[DFT (PBEsol)] ZrIn6 (space group Fm-3m), neutral In-on-Zr antisite, 28-atom cell: density of states within about 0.4 eV of the Fermi energy = 0.498 states/eV per atom
[MS-B86bl] IrLa₈Pt₅ (space group I-4, No. 82), Hf(La) defect (next to 3 Pt), 6.25% Hf doping: density of states within about 0.4 eV of the Fermi energy = 0.797 states/eV per atom
[r2SCAN meta-GGA] PdRuSc₂ (space group P4/mmm, No. 123) (remark: doubtful): density of states within about 0.4 eV of the Fermi energy = 0.300 states/eV per atom
[DFT-LDA] CCoMgNi₂ (space group P4/mmm, No. 123), neutral Va(Ni) defect, 30-atom supercell: density of states within about 0.4 eV of the Fermi energy = 0.611 states/eV per atom
[DFT (PBEsol)] ordered Ag₃Si₀.₅Ge₀.₅Te₄ (space group Pm, No. 6): density of states within about 0.4 eV of the Fermi energy = 0.472 states/eV per atom, ΔH_mix relative to Ag₃SiTe₄ (Pmn21) and Ag₃GeTe₄ (Pmn21) = 0.241 meV per atom
[DFT (PBEsol)] Y4CS3 (space group I4/mmm), Se substituting for S (site 1 of 2), 1 in 12: density of states within about 0.4 eV of the Fermi energy = 0.294 states/eV per atom
[r2SCAN meta-GGA] GdAu2In (space group Fm-3m), neutral Gd-on-In antisite, 32-atom cell: density of states within about 0.4 eV of the Fermi energy = 0.401 states/eV per atom, spin polarization ratio near the Fermi energy = -5.19 %, total spin moment m_s of the cell = 64.63 μB, maximum site-projected spin moment = 6.845 μB
[r2SCAN meta-GGA] Al₅RhZr (space group P4/mmm, No. 123): density of states within about 0.4 eV of the Fermi energy = 0.287 states/eV per atom
[r2SCAN meta-GGA] D019 Fe₃Ga (space group P6₃/mmc, No. 194), Cr(Fe) defect, 1-in-18 replacement (remark: doubtful): density of states within about 0.4 eV of the Fermi energy = 0.605 states/eV per atom, spin polarization ratio near the Fermi energy = -38.27 %, total spin moment m_s of the cell = 39.44 μB, maximum site-projected spin moment = 3.123 μB
[r2SCAN+rVV10] Al₄Fe₇Ge₆ (space group Im-3m, No. 229) (remark: doubtful): density of states within about 0.4 eV of the Fermi energy = 0.413 states/eV per atom, spin polarization ratio near the Fermi energy = -54.43 %, maximum site-projected spin moment = 2.010 μB
[r2SCAN+SOC] Mg₆Sn₂Sr (space group P4/mmm, No. 123), Bi(Sn) defect, 1-in-8 replacement (remark: doubtful): density of states within about 0.4 eV of the Fermi energy = 0.337 states/eV per atom
[DFT (PBEsol)] hcp Co (space group P63/mmc), Ca substituting for Co, 1 in 36: density of states within about 0.4 eV of the Fermi energy = 1.001 states/eV per atom, spin polarization ratio near the Fermi energy = -49.87 %, total spin moment m_s of the cell = 54.87 μB, maximum site-projected spin moment = 1.682 μB
[DFT (PBEsol)] GaHfMn₄ (space group F-43m, No. 216), Ge(Ga) defect, 1-in-4 replacement (remark: doubtful): density of states within about 0.4 eV of the Fermi energy = 1.207 states/eV per atom, spin polarization ratio near the Fermi energy = 14.20 %, total spin moment m_s of the cell = 4.545 μB, maximum site-projected spin moment = 0.771 μB
[rVV10] Pt₃SSe₇Sn (space group P3m1, No. 156), neutral Va(Se) defect (site 4 of 7), 36-atom supercell: density of states within about 0.4 eV of the Fermi energy = 0.279 states/eV per atom
[r2SCAN+D3(BJ)] AuIn₃S₈Sn₂ (space group R3m, No. 160), neutral Va(S) defect (next to 3 In and 1 Sn), 28-atom supercell: density of states within about 0.4 eV of the Fermi energy = 0.096 states/eV per atom
[SOGGA] MnNi₄Y (space group F-43m, No. 216), Ca(Y) defect, 1-in-4 replacement: density of states within about 0.4 eV of the Fermi energy = 0.850 states/eV per atom, spin polarization ratio near the Fermi energy = -33.75 %, total spin moment m_s of the cell = 22.27 μB, maximum site-projected spin moment = 3.813 μB
[r2SCAN meta-GGA] Al₅CoCu₂Ni₂ (space group P4mm, No. 99): density of states within about 0.4 eV of the Fermi energy = 0.307 states/eV per atom, spin polarization ratio near the Fermi energy = 0.54 %, maximum site-projected spin moment = 0.809 μB
[HSE06 hybrid DFT] Al₄Ir₃Ru₃Ti₂ (space group Imm2, No. 44), Co(Ir) defect (next to 6 Al, 4 Ir, 2 Ru and 2 Ti), 1-in-6 replacement: density of states within about 0.4 eV of the Fermi energy = 0.181 states/eV per atom
[r2SCAN meta-GGA] Mn3N2 (space group I4/mmm), Ag substituting for Mn (5-fold site), 1 in 24: density of states within about 0.4 eV of the Fermi energy = 0.281 states/eV per atom, spin polarization ratio near the Fermi energy = 2.28 %, total spin moment m_s of the cell = 4.937 μB, maximum site-projected spin moment = 3.721 μB
[DFT-LDA] Mo₃Se₄Te₄V (space group P1, No. 1): density of states within about 0.4 eV of the Fermi energy = 0.460 states/eV per atom, maximum site-projected spin moment = 0.002 μB
[optPBE-vdW] Fe₇Ni (space group R-3m, No. 166), neutral Va(Fe) defect (site 3 of 4), 32-atom supercell: density of states within about 0.4 eV of the Fermi energy = 1.040 states/eV per atom, spin polarization ratio near the Fermi energy = -20.23 %, total spin moment m_s of the cell = 70.08 μB, maximum site-projected spin moment = 2.616 μB
[HSE06 hybrid DFT] CMgSbSc₂ (space group P4/mmm, No. 123): density of states within about 0.4 eV of the Fermi energy = 0.323 states/eV per atom
[mTASK] CHfNTa (space group P3m1, No. 156), B(C) defect, 1-in-9 replacement: density of states within about 0.4 eV of the Fermi energy = 0.144 states/eV per atom
[DFT (PBEsol)] BiIn₃Mg₁₂ (space group P4/mmm, No. 123) (remark: doubtful): density of states within about 0.4 eV of the Fermi energy = 0.383 states/eV per atom